First-principles data

formula  space group  system  theory  result
tetragonal BiBr₂F₂Na  P4mm, no. 99  (001) in-plane biaxial strain of +2%  DFT (PBE)  ΔE vs. the undeformed cell 2.208 meV/atom; mean in-plane stress σ∥ (positive = tensile) 0.972 GPa
trigonal FeNi₅ intermetallic  P3̄m1, no. 164  uniaxial ε_[0001] = +2.4%, ε⊥ = 0  PET-OMat-S (machine-learned potential)  ΔE vs. the undeformed cell 6.769 meV/atom; uniaxial stress (tension positive) 8.031 GPa
MoGeSi  I4mm  +1.5% biaxial strain in the (001) plane, other dimensions held  PET-OMat-S (machine-learned potential)  ΔE vs. the undeformed cell 8.397 meV/atom; mean in-plane stress σ∥ (positive = tensile) 6.082 GPa
WN  P63/mmc  +2.25% uniaxial strain along [1-100], other dimensions held  SevenNet-0 (machine-learned potential)  ΔE vs. the undeformed cell 8.733 meV/atom; uniaxial stress (tension positive) 11.74 GPa